First-principles data

According to PBEsol, orthorhombic CaSr<sub>2</sub>Sb<sub>2</sub> [No. 36] has a ΔH<sub>f</sub> of -1.0 eV per atom. At the r2SCAN level, elpasolite LaLiCs<sub>2</sub>Cl<sub>6</sub> shows a ΔH<sub>f</sub> of -2.5 eV per atom. At the N12 level, tetragonal ZnRbAs [No. 129] shows a ΔH<sub>f</sub> of -0.3 eV per atom. According to SevenNet-l3i5 (machine-learned potential), Zr2VRe [R-3m] has a ΔH<sub>f</sub> of 0.0 eV per atom.